TiN (space group Fm$\bar{3}$m), F adatom on the (100) surface, unreconstructed vicinal (501) face with terraces 10.5 Å across, ledges along [010] decorated with one F per 8.4 Å, each binding to 1 Ti of the edge row by DFT (PBEsol) (remark: not checked against measurements; on a coarse k-mesh; may be a saddle) → relative energy ΔE with respect to the preferred site at the step 0.37 eV